Calculated properties

DFT-PBE gives the (110) facet of tetragonal niobium phosphide (NbP) [I4$_1$md] (4.7 Å thick film) a nearest-neighbor distance averaged over all atoms of 2.501 Å, an extent of the slab's atomic coordinates along the surface normal of 3.813 Å and a shortest interatomic distance of 2.464 Å. PBE+D3(BJ) predicts that a 2D slab of rhombohedral ScSbSe$_2$Te [R3m] (2 monolayers) has a nearest-neighbor distance averaged over all atoms of 2.798 Å, a vertical height h between the lowest and highest atoms of 16.35 Å and a mean interlayer spacing ⟨d⟩ of 9.668 Å. DFT-PBEsol predicts that a (100) film of ZrO2 (about 10 Å thick, with S for the outermost O) has a nearest-neighbor distance averaged over all atoms of 2.109 Å, a vertical height h between the lowest and highest atoms of 10.97 Å and a first-neighbor distance from a substitutional site to the film's host atoms of 2.419 Å. DFT-r2SCAN gives the (10$\bar{1}$1) facet of rhombohedral GeSb$_2$Se$_2$Te$_2$ [R$\bar{3}$m] (3.5 Å thick film) a nearest-neighbor distance averaged over all atoms of 2.765 Å, an extent of the slab's atomic coordinates along the surface normal of 3.664 Å and a shortest interatomic distance of 2.702 Å. DFT-PBE gives the (11$\bar{2}$0) facet of trigonal Al$_2$BAs$_3$ [P3m1] (7.7 Å thick film) a nearest-neighbor distance averaged over all atoms of 2.260 Å, an extent of the slab's atomic coordinates along the surface normal of 6.678 Å and a shortest interatomic distance of 2.057 Å. DFT-PBE gives the (010) facet of orthorhombic InGa$_2$N$_3$ [Imm2] (15.0 Å thick film) a nearest-neighbor distance averaged over all atoms of 1.976 Å, an extent of the slab's atomic coordinates along the surface normal of 13.62 Å and a shortest interatomic distance of 1.884 Å. DFT-PBE gives the (110) facet of B2 AuZn (9.0 Å thick film) a nearest-neighbor distance averaged over all atoms of 2.737 Å, an extent of the slab's atomic coordinates along the surface normal of 6.821 Å and a shortest interatomic distance of 2.712 Å. DFT-PBEsol predicts that the (10$\bar{1}$0) facet of wurtzite boron nitride (8.8 Å thick film) has a nearest-neighbor distance averaged over all atoms of 1.497 Å, an extent of the slab's atomic coordinates along the surface normal of 7.215 Å and a shortest interatomic distance of 1.391 Å. DFT-PBE predicts that the (10$\bar{1}$0) facet of hexagonal FeBC [P6$_3$mc] (7.1 Å thick film) has a nearest-neighbor distance averaged over all atoms of 1.744 Å, an extent of the slab's atomic coordinates along the surface normal of 6.203 Å and a shortest interatomic distance of 1.507 Å. PBE+D3(BJ) gives a 2D slab of monoclinic silver(II) fluoride (AgF$_2$) [P2$_1$/c] (1-layer-thick film) a nearest-neighbor distance averaged over all atoms of 2.099 Å, a vertical height h between the lowest and highest atoms of 1.837 Å, an a of 3.950 Å and a unit-cell parameter b of 5.982 Å. r²SCAN+D3(BJ) predicts that a sheet of HfTiS2Se2 [P2/m] (3 layers) has a nearest-neighbor distance averaged over all atoms of 2.497 Å, a vertical height h between the lowest and highest atoms of 15.12 Å and a mean interlayer spacing ⟨d⟩ of 5.997 Å. DFT (LDA) gives the (11$\bar{2}$0) facet of trigonal ZrMoCN [P3m1] (4.5 Å thick film) a nearest-neighbor distance averaged over all atoms of 1.989 Å, an extent of the slab's atomic coordinates along the surface normal of 3.086 Å and a shortest interatomic distance of 1.914 Å.